Simulation summary

- alpha-Al2O3, nearest-neighbor Ge(Al)–Ge(Al) pair, charge -1, spin 1/2, about C1 symmetry, nucleus: O with 3 Al at 1.85 to 1.98 Å and 1 Ge at 2.14 Å, 2.14 Å from the atom with the most spin: PBEsol on HSE06 geometries (remark: this charge is never the stable one) isotropic ¹⁷O hyperfine coupling a -39.6 MHz, axial ¹⁷O hyperfine coupling b (A∥ = a + 2b) -8.25 MHz, quadrupole coupling eQVzz/h of ¹⁷O 2.14 MHz, net spin on the atom (in its Voronoi cell) 0.053 electrons
- monoclinic ZrO2, nearest-neighbor Ta(Zr)–Al(Zr) pair, charge -1, spin 1/2, about C1 symmetry, nucleus: O with 1 Al at 2.08 Å, 2 Zr at 2.15 to 2.46 Å and 1 Ta at 2.23 Å, 2.23 Å from the atom with the most spin: HSE06 isotropic ¹⁷O hyperfine coupling a 0.19 MHz, axial ¹⁷O hyperfine coupling b (A∥ = a + 2b) -3.72 MHz, quadrupole coupling eQVzz/h of ¹⁷O 1.78 MHz, field-gradient asymmetry η 0.78, net spin on the atom (in its Voronoi cell) 0.032 electrons, net p spin on the atom (in its PAW sphere) 0.007 electrons
- rutile GeO2, Y(Ge) center, charge +1, spin 1, about C2v symmetry, nucleus: O with 3 Ge at 1.87 to 1.92 Å, 2.55 Å from the atom with the most spin, mean of 4 alike: PBEsol on HSE06 geometries (remark: not a gapped ground state in this method) isotropic ¹⁷O hyperfine coupling a -1.04 MHz, axial ¹⁷O hyperfine coupling b (A∥ = a + 2b) -4.01 MHz, quadrupole coupling eQVzz/h of ¹⁷O 6.94 MHz, net spin on the atom (in its Voronoi cell) 0.048 electrons
- zircon-type HfSiO4, nearest-neighbor Va(O)–Si(Hf) pair, charge -1, spin 1/2, about C1 symmetry, nucleus: O with 2 Si at 1.67 to 1.76 Å and 1 Hf at 2.23 Å, 1.76 Å from the atom with the most spin: HSE06 isotropic ¹⁷O hyperfine coupling a -13.8 MHz, axial ¹⁷O hyperfine coupling b (A∥ = a + 2b) -4.99 MHz, quadrupole coupling eQVzz/h of ¹⁷O 4.42 MHz, field-gradient asymmetry η 0.52, net spin on the atom (in its Voronoi cell) 0.026 electrons, net s spin on the atom (in its PAW sphere) 0.002 electrons
- monoclinic HfO2 [P21/c], Sc on Hf's site next to Ta on Hf's site, charge +1, spin 1/2, about C1 symmetry, nucleus: O with 2 Hf at 2.03 to 2.11 Å and 1 Sc at 2.05 Å, 2.77 Å from the atom with the most spin: PBEsol on HSE06 geometries isotropic ¹⁷O hyperfine coupling a -5.41 MHz, axial ¹⁷O hyperfine coupling b (A∥ = a + 2b) -10.6 MHz, quadrupole coupling eQVzz/h of ¹⁷O 1.01 MHz, net spin on the atom (in its Voronoi cell) 0.069 electrons
- MgO [Fm-3m, #225], Tc(Mg) center, charge +3, spin 1, about D4h symmetry, nucleus: O with 1 Tc at 2.01 Å and 5 Mg at 2.16 to 2.28 Å, 2.01 Å from the atom with the most spin, mean of 2 alike: r2SCAN on HSE06 geometries (remark: in a test radical the isotropic part was over 25% off the all-electron value) isotropic ¹⁷O hyperfine coupling a -7.25 MHz, axial ¹⁷O hyperfine coupling b (A∥ = a + 2b) 4.45 MHz
- rutile TiO2 [P42/mnm, #136], Tc(Ti) center, charge -2, spin 3/2, about Cs symmetry, nucleus: O with 2 Ti at 1.86 to 1.95 Å and 1 Tc at 2.06 Å, 2.06 Å from the atom with the most spin, mean of 2 alike: PBEsol on HSE06 geometries (remark: this charge is never the stable one) isotropic ¹⁷O hyperfine coupling a -0.88 MHz, axial ¹⁷O hyperfine coupling b (A∥ = a + 2b) -1.73 MHz, quadrupole coupling eQVzz/h of ¹⁷O -2.53 MHz, net spin on the atom (in its Voronoi cell) 0.043 electrons
- β-Ga2O3 [C2/m, #12], nearest-neighbor Si(Ga)–Mg(Ga) pair, charge +1, spin 1/2, on the Ga site with 4 O at a mean 1.84 Å and the Ga site with 6 O at a mean 2.00 Å, about C1 symmetry, nucleus: O with 3 Ga at 1.85 to 1.94 Å, 2.72 Å from the atom with the most spin: DD-PBE0 on HSE06 geometries isotropic ¹⁷O hyperfine coupling a -8.99 MHz, axial ¹⁷O hyperfine coupling b (A∥ = a + 2b) -7.67 MHz, quadrupole coupling eQVzz/h of ¹⁷O 6.81 MHz, net spin on the atom (in its Voronoi cell) 0.041 electrons
- alpha-quartz SiO2, nearest-neighbor S(O)–C(O) pair, charge +1, spin 1/2, about C1 symmetry, nucleus: O with 2 Si at 1.60 to 1.62 Å, 2.73 Å from the atom with the most spin: DD-PBE0 on HSE06 geometries isotropic ¹⁷O hyperfine coupling a -21.1 MHz, axial ¹⁷O hyperfine coupling b (A∥ = a + 2b) -2.89 MHz, quadrupole coupling eQVzz/h of ¹⁷O -5.33 MHz, net spin on the atom (in its Voronoi cell) 0.019 electrons
- HfZrO4 [Pc], Ga on Hf's site next to Sc on Hf's site, polar orthorhombic phase, Hf and Zr in alternate (001) planes, charge -1, spin 1/2, about C1 symmetry, nucleus: O with 1 Sc at 2.05 Å, 1 Zr at 2.11 Å and 1 Hf at 2.17 Å, 2.69 Å from the atom with the most spin: HSE06 (remark: this charge is never the stable one) isotropic ¹⁷O hyperfine coupling a -12.8 MHz, axial ¹⁷O hyperfine coupling b (A∥ = a + 2b) -10.6 MHz, quadrupole coupling eQVzz/h of ¹⁷O 1.60 MHz, field-gradient asymmetry η 0.61, net spin on the atom (in its Voronoi cell) 0.060 electrons, net s spin on the atom (in its PAW sphere) 0.002 electrons
- hexagonal La2O3, Mn(La) center, charge -1, spin 5/2, about C3v symmetry, nucleus: O with 5 La at 2.43 to 2.81 Å, 3.4 Å from the atom with the most spin, mean of 3 alike: PBEsol on HSE06 geometries isotropic ¹⁷O hyperfine coupling a -1.02 MHz, axial ¹⁷O hyperfine coupling b (A∥ = a + 2b) -0.55 MHz, quadrupole coupling eQVzz/h of ¹⁷O 1.07 MHz, net spin on the atom (in its Voronoi cell) 0.015 electrons
- cubic Y2O3, Sc(Y) center, charge +1, spin 1/2, on the Y site with 6 O at a mean 2.28 Å, about C1 symmetry, nucleus: O with 4 Y at 2.23 to 2.34 Å, 3.06 Å from the atom with the most spin: r2SCAN on HSE06 geometries (remark: in a test radical the isotropic part was over 25% off the all-electron value) isotropic ¹⁷O hyperfine coupling a -3.43 MHz, axial ¹⁷O hyperfine coupling b (A∥ = a + 2b) -4.92 MHz